Calculated properties

formula & symmetry & system & theory & remark & result \\
\hline
Ta$_{5}$Ge$_{2}$As & I4/mcm & slab: large & RPBE & −2.36 eV on another face & DFT-RPBE adsorption energy E$_{ads}$ of O -2.995 eV \\
MgPd$_{5}$Se & P4/mmm & (001) surface plane & RPBE & - & DFT-RPBE adsorption energy E$_{ads}$ of O 1.696 eV; *OOH adsorption energy ΔE from RPBE 4.24 eV; RPBE adsorption energy of O relative to that of OOH -2.54 eV \\
NaCu$_{2}$O$_{2}$ & Pnma & (001) surface plane & RPBE & relaxed again to a volume 12% larger than its try's & DFT-RPBE adsorption energy E$_{ads}$ of O 3.41 eV \\
Co$_{5}$Al$_{4}$Si & P4/mmm & (110) surface plane & RPBE & - & DFT-RPBE adsorption energy E$_{ads}$ of O -0.42 eV; DFT-RPBE adsorption energy E$_{ads}$ of C 1.68 eV; RPBE adsorption energy of C relative to that of O 2.103 eV \\
MnCo$_{5}$Ga$_{2}$ & P4/mmm & (112) surface plane, slab: large & RPBE & - & DFT-RPBE adsorption energy E$_{ads}$ of O -0.308 eV \\
HfZrC & Imma & slab: large & RPBE & - & DFT-RPBE adsorption energy E$_{ads}$ of O -3.113 eV \\
Heusler Co$_{2}$TiAl & Fm-3m & (110) surface plane & RPBE & - & DFT-RPBE adsorption energy E$_{ads}$ of O -1.24 eV; DFT-RPBE adsorption energy E$_{ads}$ of C 1.23 eV; RPBE adsorption energy of C relative to that of O 2.465 eV \\
Sn2Se3 & P-3m1 & (0001) surface & RPBE & - & DFT-RPBE adsorption energy E$_{ads}$ of O 2.20 eV; *CO adsorption energy ΔE from RPBE -0.01 eV; RPBE adsorption energy of O relative to that of CO 2.22 eV \\
vysotskite (PdS) & P42/m & - & RPBE & - & DFT-RPBE adsorption energy E$_{ads}$ of O 1.49 eV \\
FeCoSi$_{2}$ & P2$_{1}$ & (100) surface plane & RPBE & - & DFT-RPBE adsorption energy E$_{ads}$ of O -0.162 eV \\
CaCo$_{2}$P$_{2}$ & I4/mmm & (103) surface plane & RPBE & - & DFT-RPBE adsorption energy E$_{ads}$ of O -0.96 eV \\
Ta$_{2}$GeC & P6$_{3}$/mmc & (10-10) surface plane, slab: large & RPBE & - & DFT-RPBE adsorption energy E$_{ads}$ of O -0.927 eV \\
GdCo$_{2}$Ni$_{2}$B & Cmm2 & (001) surface plane & RPBE & - & DFT-RPBE adsorption energy E$_{ads}$ of O -0.85 eV \\
FeCo$_{4}$Al & C2/m & (310) surface plane & RPBE & - & DFT-RPBE adsorption energy E$_{ads}$ of O -0.441 eV \\
CaCu$_{4}$Sn$_{2}$ & I4/mcm & (310) surface plane & RPBE & - & DFT-RPBE adsorption energy E$_{ads}$ of O -1.04 eV; *CO adsorption energy ΔE from RPBE -1.13 eV; RPBE adsorption energy of O relative to that of CO 0.09 eV \\
Sm$_{2}$Pd$_{4}$Ga$_{3}$ & Cmce & (010) surface plane & RPBE & - & DFT-RPBE adsorption energy E$_{ads}$ of O -2.14 eV; *OH adsorption energy ΔE from RPBE -1.90 eV; RPBE adsorption energy of O relative to that of OH -0.24 eV \\
Sc$_{2}$Co$_{5}$B$_{4}$ & Fmmm & (010) surface plane & RPBE & - & DFT-RPBE adsorption energy E$_{ads}$ of O -2.546 eV \\
CoNi$_{2}$Bi$_{2}$S$_{2}$ & C2/m & (001) surface plane & RPBE & - & DFT-RPBE adsorption energy E$_{ads}$ of O 1.761 eV; *OOH adsorption energy ΔE from RPBE 3.96 eV; RPBE adsorption energy of O relative to that of OOH -2.20 eV \\
Pt$_{5}$TlSi & P4/mmm & (001) surface plane, slab: large & RPBE & - & DFT-RPBE adsorption energy E$_{ads}$ of O 1.621 eV \\
Pd$_{4}$Ag$_{5}$ & I4/mmm & (301) surface plane & RPBE & - & DFT-RPBE adsorption energy E$_{ads}$ of O 1.801 eV; *OOH adsorption energy ΔE from RPBE 4.05 eV; RPBE adsorption energy of O relative to that of OOH -2.25 eV \\
BaCuN & C2/c & (001) surface & RPBE & - & DFT-RPBE adsorption energy E$_{ads}$ of O -0.69 eV; *CO adsorption energy ΔE from RPBE -1.95 eV; RPBE adsorption energy of O relative to that of CO 1.26 eV \\
Cu$_{3}$Sn & Cmcm & (010) surface plane & RPBE & - & DFT-RPBE adsorption energy E$_{ads}$ of O 1.164 eV; *OOH adsorption energy ΔE from RPBE 3.72 eV; RPBE adsorption energy of O relative to that of OOH -2.56 eV \\
V5Mn6Ga & Immm & (001) surface & RPBE & - & DFT-RPBE adsorption energy E$_{ads}$ of O -2.01 eV; DFT-RPBE adsorption energy E$_{ads}$ of C 1.10 eV; RPBE adsorption energy of C relative to that of O 3.11 eV \\
PbBi2S4 & R-3m & (0001) surface & RPBE & - & DFT-RPBE adsorption energy E$_{ads}$ of O 2.19 eV; *CO adsorption energy ΔE from RPBE -0.02 eV; RPBE adsorption energy of O relative to that of CO 2.20 eV \\
CePd2Sn2 & P21/m & (100) surface & RPBE & - & DFT-RPBE adsorption energy E$_{ads}$ of O -1.64 eV; *CO adsorption energy ΔE from RPBE -0.84 eV; RPBE adsorption energy of O relative to that of CO -0.805 eV \\
Pd5S2 & C2/c & (100) surface & RPBE & - & DFT-RPBE adsorption energy E$_{ads}$ of O 1.51 eV; *OH adsorption energy ΔE from RPBE 1.02 eV; RPBE adsorption energy of O relative to that of OH 0.50 eV \\
TlCu$_{2}$O$_{2}$ & Imma & (110) surface plane & RPBE & relaxed again to a b axis 6% longer than its try's & DFT-RPBE adsorption energy E$_{ads}$ of O 1.78 eV; DFT-RPBE adsorption energy E$_{ads}$ of Cl -0.54 eV; RPBE adsorption energy of O relative to that of Cl 2.32 eV \\
FeB-type MnB & Pnma & (210) surface plane & RPBE & - & DFT-RPBE adsorption energy E$_{ads}$ of O -0.779 eV \\
ZrCoBC & P4/nmm & (001) surface plane, slab: large & RPBE & - & DFT-RPBE adsorption energy E$_{ads}$ of O 0.003 eV \\
HfGaGe & Cmcm & (010) surface plane, slab: large & RPBE & - & DFT-RPBE adsorption energy E$_{ads}$ of O -0.145 eV \\
MnPd$_{2}$Cu$_{5}$ & Pbam & (201) surface plane & RPBE & - & DFT-RPBE adsorption energy E$_{ads}$ of O 0.193 eV; *OOH adsorption energy ΔE from RPBE 3.32 eV; RPBE adsorption energy of O relative to that of OOH -3.13 eV \\
Fe$_{4}$Co$_{5}$ & I4/mmm & (110) surface plane, slab: large & RPBE & - & DFT-RPBE adsorption energy E$_{ads}$ of O -0.357 eV \\